r2SCAN on r2SCAN+rVV10 geometries predicts that a surface Ga atom (bonded to 3 As, and to I of the adsorbate; 0.2 Å below the adsorbate-free surface's top heavy atom) beside reacted SiH2I2 (split into H2ISi (on As) and I (on Ga)) on clean GaAs(110) (adsorbed at an areal density of 0.74/nm²) (remark: other products may be lower) has a ground-state partial charge on Ga from Bader analysis of 0.79 e and a final-state partial charge on Ga from Bader analysis, including the charge of the core hole of 0.74 e. r2SCAN predicts that a complex of a sulfur-on-nitrogen substitution and a fluorine-on-nitrogen substitution (SN–FN) in wurtzite GaN (q = +1) has a Bader atomic charge at a single Ga site (distance to defect centre: 1.9 Å) of 1.03 e, an average Bader charge of 2 Ga atoms 2.6 Å from the defect center (lower-valued of 2 types at that distance) of 1.56 e, a mean net Bader charge of 2 gallium atoms located 2.6 Å from the center of the defect (algebraically higher of 2 site types there) of 1.67 e, a Bader atomic charge at a single N site (distance to defect centre: 2.6 Å) of -1.60 e, a Bader atomic charge at a single N site (distance to defect centre: 2.7 Å) of -1.61 e and a Bader atomic charge at a single Ga site (distance to defect centre: 3.1 Å) of 1.63 e.